Simulation summary

With DFT (r2SCAN), we obtain for aluminium monoxide in No. 44 (on the lattice of GaO) a lowest optical phonon frequency at Γ (imaginary shown as negative) of 207.6 cm-1.
With PET-OMat-S (machine-learned potential), we obtain for SrMgRh2Ge2 in P-3m1 a lowest optical phonon frequency at Γ (imaginary shown as negative) of 98.59 cm-1.